Computed values

## zincblende GaP in F-43m, cubic, Pt_Ga defect, charge -2, spin 1/2, about Cs symmetry, nucleus: Pt with 4 P at 2.32 to 2.33 Å, part of the defect and with the most spin
r²SCAN on HSE06 geometries results
remark: transition-metal guests' couplings missed their lab check; the orbital term is left out, and may be large; in a test radical the isotropic part was over 25% off the all-electron value
anisotropic ¹⁹⁵Pt hyperfine coupling constant b (A∥ = a + 2b): 243 MHz

## HfSiO4 in I41/amd, Be on Si's site, with the pure elements as reservoirs
rev-vdW-DF2 with HSE06 band edges results
remark: not checked against measurements
formation energy (E_F = E_g/2): 1.81 eV
q minimizing the formation energy E_f(q) at E_F = E_g/2 above the VBM: -2 e